Simulation summary

formula & case & functional & remark & result \\
\hline
gas-phase reaction B(CH$_{3}$)$_{3}$ + N$_{2}$H$_{4}$ → B(CH$_{3}$)$_{2}$(NHNH$_{2}$) + CH$_{4}$ & - & r2SCAN-D4//ωB97X-D3(BJ) & - & reaction enthalpy at 298 K -139.5 kJ/mol \\
gas-phase ligand exchange Ni(EtCp)2 + Al(CH3)3 → Ni(EtCp)(CH3) + Al(EtCp)(CH3)2 & - & PW6B95-D3(BJ)//ωB97X-D3(BJ) & not checked against measurements & reaction enthalpy at 298 K 103.6 kJ/mol \\
the gas-phase oxidative addition WCp2 + HI → WHCp2I & - & ωB97M-V//ωB97X-D3(BJ) & this method missed its lab check on transition metals' reaction enthalpies; strong spin-orbit coupling is left out & reaction enthalpy at 298 K -237.3 kJ/mol; Gibbs energy of reaction at 100 °C and 1 bar -176.2 kJ/mol; Gibbs energy of reaction at 200 °C and 1 bar -159.7 kJ/mol; Gibbs energy of reaction at 300 °C and 1 bar -143.3 kJ/mol; Gibbs energy of reaction at 400 °C and 1 bar -127.0 kJ/mol \\
gas-phase reaction InCl$_{2}$I + HI → InClI$_{2}$ + HCl & - & PBE0-D3(BJ)//ωB97X-D3(BJ) & - & reaction enthalpy at 298 K -32.4 kJ/mol \\
gas-phase protolysis SiH(N(CH3)2)3 + PH3 → CH3N(CH3)Si(N(CH3)2)(PH2)N(CH3)CH3 + H2 & - & PW6B95-D3(BJ)//ωB97X-D3(BJ) & - & reaction enthalpy at 298 K -11.8 kJ/mol \\
ligand redistribution TiH$_{3}$I(g) + BH$_{3}$(g) → TiH$_{4}$(g) + BH$_{2}$I(g) & - & ωB97M-V//ωB97X-D3(BJ) & not checked against measurements & reaction enthalpy at 298 K 117.1 kJ/mol; Gibbs energy of reaction at 100 °C and 1 bar 118.1 kJ/mol; Gibbs energy of reaction at 200 °C and 1 bar 118.5 kJ/mol; Gibbs energy of reaction at 300 °C and 1 bar 118.8 kJ/mol; Gibbs energy of reaction at 400 °C and 1 bar 119.0 kJ/mol \\
the gas-phase protolysis TaH2(CH3O)3 + H2 → TaH3(CH3O)2 + CH3OH & - & CCSD(T)//ωB97X-D3(BJ) & the same calculation in ωB97M-V missed its lab check on transition metals' reaction enthalpies & reaction enthalpy at 298 K 135.5 kJ/mol \\
formation of CH$_{3}$N(CH$_{3}$)SiH$_{2}$SiH$_{2}$Cl from SiH$_{3}$N(CH$_{3}$)$_{2}$ and SiHCl via gas-phase insertion & - & PW6B95-D3(BJ)//ωB97X-D3(BJ) & - & reaction enthalpy at 298 K -185.8 kJ/mol \\
oxidative addition reaction MoBr$_{4}$ + H$_{2}$O → MoH(OH)Br$_{4}$ in the gas phase & - & PBE0-D3(BJ)//ωB97X-D3(BJ) & the same calculation in ωB97M-V missed its lab check on transition metals' reaction enthalpies; a species has a lower, rearranged form; the path may end in a higher isomer of the product & reaction enthalpy at 298 K 107.0 kJ/mol \\
homogeneous gas reaction in which RuCl2(CO)2 oxidatively adds CH3CH2I to afford Ru(C2H5)Cl2I(CO)2 & - & r2SCAN-D4//ωB97X-D3(BJ) & the same calculation in ωB97M-V missed its lab check on transition metals' reaction enthalpies; a species has a lower, rearranged form & reaction enthalpy at 298 K -5.6 kJ/mol \\
gas-phase reaction Ta(OH)F$_{4}$ + H$_{2}$O → Ta(OH)$_{2}$F$_{3}$ + HF & - & ωB97M-V//ωB97X-D3(BJ) & this method missed its lab check on transition metals' reaction enthalpies & reaction enthalpy at 298 K 30.5 kJ/mol; Gibbs energy of reaction at 100 °C and 1 bar 32.9 kJ/mol; Gibbs energy of reaction at 200 °C and 1 bar 33.2 kJ/mol; Gibbs energy of reaction at 300 °C and 1 bar 33.4 kJ/mol; Gibbs energy of reaction at 400 °C and 1 bar 33.4 kJ/mol \\
the gas-phase insertion MoCp2Cl2 + SiCl2 → Mo(SiCl3)Cp2Cl & - & ωB97M-V//ωB97X-D3(BJ) & this method missed its lab check on transition metals' reaction enthalpies & reaction enthalpy at 298 K -249.5 kJ/mol; Gibbs energy of reaction at 100 °C and 1 bar -174.9 kJ/mol; Gibbs energy of reaction at 200 °C and 1 bar -154.5 kJ/mol; Gibbs energy of reaction at 300 °C and 1 bar -134.2 kJ/mol; Gibbs energy of reaction at 400 °C and 1 bar -114.0 kJ/mol \\
the gas-phase ligand exchange PtH3F3 + BH3 → PtH4F2 + BH2F & - & PBE0-D3(BJ)//ωB97X-D3(BJ) & not checked against measurements; a species has a lower, rearranged form; strong spin-orbit coupling is left out; a species is a high-lying triplet, not what would really form & reaction enthalpy at 298 K -247.7 kJ/mol \\
ligand redistribution SiH$_{2}$Br$_{2}$(g) + BH$_{3}$(g) → SiH$_{3}$Br(g) + BH$_{2}$Br(g) & - & PBE0-D3(BJ)//ωB97X-D3(BJ) & not checked against measurements & reaction enthalpy at 298 K -4.3 kJ/mol \\
gas-phase protolysis Pt(CH3O)(CH3)2Cp + CH3OH → Pt(CH3O)2(CH3)Cp + CH4 & - & PW6B95-D3(BJ)//ωB97X-D3(BJ) & the same calculation in ωB97M-V missed its lab check on transition metals' reaction enthalpies & reaction enthalpy at 298 K 26.8 kJ/mol \\
the gas-phase protolysis SiH(CH3)3 + CH3CH2OH → Si(CH3)3(OCH2CH3) + H2 & - & CCSD(T)//ωB97X-D3(BJ) & - & reaction enthalpy at 298 K -99.1 kJ/mol \\
gas-phase reaction Nb(NH$_{2}$)$_{3}$Cl$_{2}$ + NH$_{3}$ → Nb(NH$_{2}$)$_{4}$Cl + HCl & - & PBE0-D3(BJ)//ωB97X-D3(BJ) & the same calculation in ωB97M-V missed its lab check on transition metals' reaction enthalpies & reaction enthalpy at 298 K 65.9 kJ/mol \\
ligand redistribution ReF$_{6}$(g) + Al(CH$_{3}$)$_{2}$Cl(g) → ReClF$_{5}$(g) + Al(CH$_{3}$)$_{2}$F(g) & - & PBE0-D3(BJ)//ωB97X-D3(BJ) & not checked against measurements; strong spin-orbit coupling is left out & reaction enthalpy at 298 K -15.4 kJ/mol \\
the gas-phase oxidative addition Pt(CH3)2(cod) + CH3CH2I → Pt(C2H5)(CH3)2(cod)I & cod: 1,5-cyclooctadiene & PBE0-D3(BJ)//ωB97X-D3(BJ) & the same calculation in ωB97M-V missed its lab check on transition metals' reaction enthalpies & reaction enthalpy at 298 K -6.1 kJ/mol \\
gas-phase protolysis MoH(CH3O)Cp2 + CH3OH → Mo(CH3O)2Cp2 + H2 & - & PW6B95-D3(BJ)//ωB97X-D3(BJ) & the same calculation in ωB97M-V missed its lab check on transition metals' reaction enthalpies & reaction enthalpy at 298 K 12.2 kJ/mol \\
the gas-phase reaction MoH2Cp2 + SiH(OSiH3)3 → MoH(Si(OSiH3)3)Cp2 + H2 & second reactant: a molecular model of a hydride; surface modeled: silica & ωB97M-V//ωB97X-D3(BJ) & not checked against measurements & reaction enthalpy at 298 K -52.4 kJ/mol; Gibbs energy of reaction at 100 °C and 1 bar -23.9 kJ/mol; Gibbs energy of reaction at 200 °C and 1 bar -16.9 kJ/mol; Gibbs energy of reaction at 300 °C and 1 bar -10.3 kJ/mol; Gibbs energy of reaction at 400 °C and 1 bar -3.9 kJ/mol \\
the gas-phase ligand exchange ZrHCl3 + BH3 → ZrH2Cl2 + BH2Cl & - & PW6B95-D3(BJ)//ωB97X-D3(BJ) & not checked against measurements & reaction enthalpy at 298 K 111.7 kJ/mol \\
ligand redistribution Ti(CH$_{3}$)$_{3}$Br(g) + Al(CH$_{3}$)$_{3}$(g) → Ti(CH$_{3}$)$_{4}$(g) + Al(CH$_{3}$)$_{2}$Br(g) & - & PW6B95-D3(BJ)//ωB97X-D3(BJ) & not checked against measurements & reaction enthalpy at 298 K 32.8 kJ/mol \\
ligand redistribution GeH$_{3}$Cl(g) + SiH$_{4}$(g) → GeH$_{4}$(g) + SiH$_{3}$Cl(g) & - & ωB97M-V//ωB97X-D3(BJ) & not checked against measurements & reaction enthalpy at 298 K -21.3 kJ/mol; Gibbs energy of reaction at 100 °C and 1 bar -21.1 kJ/mol; Gibbs energy of reaction at 200 °C and 1 bar -21.0 kJ/mol; Gibbs energy of reaction at 300 °C and 1 bar -20.9 kJ/mol; Gibbs energy of reaction at 400 °C and 1 bar -20.8 kJ/mol \\
abstraction reaction WOF$_{4}$ + GeH$_{3}$ → WOF$_{3}$ + GeH$_{3}$F in the gas phase & - & PBE0-D3(BJ)//ωB97X-D3(BJ) & the same calculation in ωB97M-V missed its lab check on transition metals' reaction enthalpies; strong spin-orbit coupling is left out & reaction enthalpy at 298 K 11.2 kJ/mol \\
gas-phase abstraction Co(Me-amd)2 + H → Co(CH3NC(CH3)NCH2)(Me-amd) + H2 & Me-amd: N,N'-dimethylacetamidinate & PW6B95-D3(BJ)//ωB97X-D3(BJ) & the same calculation in ωB97M-V missed its lab check on transition metals' reaction enthalpies; spin-contaminated & reaction enthalpy at 298 K -88.5 kJ/mol \\
gas-phase reaction SiHCl(OH)$_{2}$ + H$_{2}$O → SiH(OH)$_{3}$ + HCl & - & r2SCAN-D4//ωB97X-D3(BJ) & - & reaction enthalpy at 298 K -9.5 kJ/mol \\
gas-phase reaction Mo(cyclo[CH2CHCHCHCHCHCH])(CO)2 + Si(OH)(CH3)(OSiH3)2 → MoH(cyclo[CH2CHCHCHCHCHCH])(OSi(CH3)(OSiH3)2)(CO)2 & second reactant: a molecular model of a silanol beside a methyl; surface modeled: a low-k organosilicate & PBE0-D3(BJ)//ωB97X-D3(BJ) & not checked against measurements; the path may end in a higher isomer of the product & reaction enthalpy at 298 K -67.1 kJ/mol \\
gas-phase oxidative addition Cu(hfac) + CH3CH2I → Cu(C2H5)(hfac)I & hfac: hexafluoroacetylacetonate & PW6B95-D3(BJ)//ωB97X-D3(BJ) & the same calculation in ωB97M-V missed its lab check on transition metals' reaction enthalpies; a species has a lower, rearranged form & reaction enthalpy at 298 K -54.4 kJ/mol \\
gas-phase silylation NbH3Cp2 + Si2H6 → NbH2(SiH3)Cp2 + SiH4 & - & ωB97M-V//ωB97X-D3(BJ) & not checked against measurements & reaction enthalpy at 298 K -49.6 kJ/mol; Gibbs energy of reaction at 100 °C and 1 bar -39.3 kJ/mol; Gibbs energy of reaction at 200 °C and 1 bar -36.5 kJ/mol; Gibbs energy of reaction at 300 °C and 1 bar -33.5 kJ/mol; Gibbs energy of reaction at 400 °C and 1 bar -30.6 kJ/mol \\
the gas-phase protolysis Al(CH3CH(CH3)O)(CH3)2 + HBr → Al(CH3)2Br + CH3CH(CH3)OH & - & r2SCAN-D4//ωB97X-D3(BJ) & - & reaction enthalpy at 298 K -26.1 kJ/mol \\
gas-phase ligand exchange GeH4 + Al(N(CH3)2)3 → GeH3N(CH3)2 + AlH(N(CH3)2)2 & - & PBE0-D3(BJ)//ωB97X-D3(BJ) & not checked against measurements & reaction enthalpy at 298 K 76.6 kJ/mol \\